Computed values

We ran r2SCAN+rVV10 on amorphous Ga63Zn37 oxide (remark: a learned potential made the glass) and found that its Cahill–Pohl κ_min at room temperature is 0.99 W/m·K, its κ_min (Cahill-Pohl, high-T limit) is 1.1 W/m·K, its longitudinal sound velocity vl is 5.23 km s⁻¹ and its transverse sound velocity is 2.71 km s⁻¹.
When 61.1Ta2O5·13Bi2O3·11.1La2O3·14.8ZrO2 glass is calculated with r2SCAN+rVV10 (remark: a learned potential made the glass), the mass density is 7.602 g/cc, the Young's modulus is 86.541 GPa, the mean cation coordination number is 6.063, the mean bond length ⟨d⟩ is 2.115 angstrom and the energy of formation from the elements is -2.999 eV atom⁻¹.
When B_{Al} in Al40O60 glass (mean over sites) is calculated with HSE (remark: this method missed its lab check; a learned potential made the glass; only 3 of 6 sites gave a value), the E_vert(+1→0) referenced to the valence band maximum is 2.63 eV, the vertical trap depth below the conduction band edge for q = +1 → 0 is 2.78 eV, the E_vert(-1→0) referenced to the valence band maximum is 3.43 eV and the vertical trap depth below the conduction band edge for q = -1 → 0 is 2.03 eV.
We ran r²SCAN on Co85Nb10Zr5 glass (remark: a learned potential made the glass; some cells are partly ordered) and found that its phonon heat capacity Cv(500 K) in the harmonic approximation is 0.379 J/g·K and its phonon heat capacity Cv(600 K) in the harmonic approximation is 0.382 J/g·K.